Calculated properties

Formula & Symmetry & Theory & Remark & a-axis phonon-limited resistivity at 673 K [uOhm cm] & Electrical resistivity due to phonon scattering at 673 K, current along b [uOhm cm] & c-axis phonon-limited resistivity at 673 K [uOhm cm] & Direction-averaged phonon-limited resistivity at 673 K [uOhm cm] \\
\hline
Ta$_{3}$B$_{4}$ & Immm, No. 71 & PBEsol + Boltzmann transport & the same calculation in r2SCAN missed its lab check & 20.2 & 26.0 & 29.0 & 24.5 \\